Calculated properties

Within HSE12+SOC, the (110) surface of tetragonal TiWCr₂N₂ (space group P4mm, #99) (6.2 Å film) is found to have an electronic DOS in a window of about ±0.2 eV centered on the Fermi energy of 0.350 states/eV per atom.
Within hybrid DFT (HSE06), the (112̄0) surface of trigonal Mg₂Ag₃In (space group P3̄m1, #164) (9.4 Å film) (remark: doubtful) is found to have an electronic DOS in a window of about ±0.2 eV centered on the Fermi energy of 0.366 states/eV per atom.